Simulation summary

Within r²SCAN shifted to the HSE06 gap, Rb3AuH4 in Pmmn, #59 is found to have a refractive index for 589 nm light polarised parallel to the a-axis of 2.14, a refractive index n_b at 589 nm of 2.00 and an index of refraction along c at a wavelength of 589 nm of 2.13. Fe3CrV2(PO4)6 in P1, #1 was studied in hybrid DFT (HSE06), where its theoretical VBM–CBM gap equals 3.10 eV.